At the r2SCAN+rVV10 level, Na₃Ca₃GaSb₄ (P6₃mc) shows a calculated band gap of 0.35 eV.